Compound  Symmetry  Case  Method  Remark  c lattice constant [Å]
AlAs$_{4}$Ga$_{5}$Sb$_{2}$  Pmm2  phosphorus on the antimony site (next to 2 Al and 2 Ga), 25% P substitution  hybrid DFT (HSE06)  doubtful  17.29